First-principles data

Compound  Case  Functional  Remark  Theoretical mean energy of the third-lowest impurity band in the gap (above the valence band edge) [eV]  Theoretical bottom of the third-lowest impurity band in the gap (above the valence band edge) [eV]  Theoretical top of the third-lowest impurity band in the gap (above the valence band edge) [eV]  Filling of the third-lowest impurity band in the gap [%]  Share on Sn of the third-lowest impurity band in the gap [%]  Share on Sn's neighbors of the third-lowest impurity band in the gap [%]
4H-SiC (P63mc) with Sn on 2.78% of the C sites (1.3×10²¹ cm⁻³)  periodic array of neutral dopants, site beside 4 Si (hexagonal), at the undoped r2SCAN lattice, site symmetry 3m, no spin-orbit coupling  TASK on r2SCAN geometries  not checked against measurements; another form is close in energy, and other methods may prefer it; the valence band edge is ill-defined  1.16  0.780  1.47  100  34  20
Sn-substituted 4H-SiC (P63mc, 6.25% of C atoms replaced, dopant density 3.0×10²¹ cm⁻³)  neutral dopants periodically arranged on hexagonal sites (4 Si neighbors, symmetry 3m), undoped lattice constants from r2SCAN, SOC omitted  TASK on r2SCAN geometries  not checked against measurements; another form is close in energy, and other methods may prefer it; the doped cell is a semimetal  2.69  2.49  3.24  18  35  23